We ran RPBE at r2SCAN's lattice on the point defect $\mathrm{Si_{i}}$ in β-silicon nitride (Cs geometry, charge q = -2) and found that its defect bond length d_Si-N (shortest) is 2.279 angstrom.